First-principles data

- CaPtNpO$_{6}$ (#163): DFT-r2SCAN on-site magnetic moment m_Np 1.06 μ_B, on-site magnetic moment m_O -0.05 μ_B
- LiCrV2O7 (C2): r2SCAN+U on-site magnetic moment m_Cr 2.35 μ_B, on-site magnetic moment m_V 0.07 μ_B
- TiCo$_{3}$H (#221): DFT-r2SCAN on-site magnetic moment m_Ti -0.52 μ_B, on-site magnetic moment m_Co 0.91 μ_B
- Sr2CoRhO6 (C2/m): r2SCAN+U on-site magnetic moment m_Co 2.90 μ_B, on-site magnetic moment m_Rh 1.04 μ_B
- TlIr$_{2}$F$_{11}$ (#72): DFT-r2SCAN on-site magnetic moment m_Ir 0.87 μ_B
- Y6RhSb2 (P-62m): r2SCAN+rVV10 on-site magnetic moment m_Rh 0.15 μ_B
- TlPuSn$_{2}$Cl$_{8}$ (#2): r2SCAN+rVV10 on-site magnetic moment m_Pu 4.71 μ_B
- SrEuSi$_{2}$N$_{4}$ (#82): DFT-r2SCAN on-site magnetic moment m_Eu 6.76 μ_B